Calculated properties

When HfO2 (P42/nmc) is calculated with r²SCAN, the formation energy is -3.88 eV per atom. Experimentally, HfO2 (phase not stated) has a formation enthalpy of -1094 kJ/mol.